La3Sn2Ge2 (Immm) | r²SCAN | average La Bader charge 1.34 e | average Sn Bader charge -1.02 e | average Ge Bader charge -0.99 e
Ti3CoIr2 (P4/mmm) | r²SCAN | average Ti Bader charge 1.47 e | average Co Bader charge -1.18 e | average Ir Bader charge -1.61 e
Sc4IrPt5 (C2/m) | r²SCAN | average Sc Bader charge 1.68 e | average Ir Bader charge -1.03 e | average Pt Bader charge -1.13 e
ScZr2NiCu2Ga3 (Amm2) | r²SCAN | average Sc Bader charge 1.56 e | average Zr Bader charge 1.50 e | average Ni Bader charge -0.96 e | average Cu Bader charge -1.24 e | average Ga Bader charge -0.38 e
VPt9Al2 (P4/mmm) | r²SCAN | average V Bader charge 1.44 e | average Pt Bader charge -0.64 e | average Al Bader charge 2.15 e
Sr2Ca2Pd15 (R-3m) | r²SCAN | average Sr Bader charge 1.42 e | average Ca Bader charge 1.34 e | average Pd Bader charge -0.37 e
SrPbMo2O8 (I-4m2) | r²SCAN | average Sr Bader charge 1.70 e | average Pb Bader charge 1.57 e | average Mo Bader charge 2.69 e | average O Bader charge -1.08 e
Ca3Ni4Si4N3 (I4/mmm) | r²SCAN | average Ca Bader charge 1.48 e | average Ni Bader charge -0.51 e | average Si Bader charge 1.07 e | average N Bader charge -2.22 e
FePd2 (P-3m1) | r²SCAN | average Fe Bader charge 0.56 e | average Pd Bader charge -0.28 e
Zr2CoSi (P21/m) | r²SCAN | average Zr Bader charge 1.44 e | average Co Bader charge -1.47 e | average Si Bader charge -1.41 e
TcP2O7 (P21) | r²SCAN | average Tc Bader charge 2.33 e | average P Bader charge 3.90 e | average O Bader charge -1.45 e
Mg2PtZn (I-4m2) | r²SCAN | average Mg Bader charge 1.56 e | average Pt Bader charge -2.56 e | average Zn Bader charge -0.56 e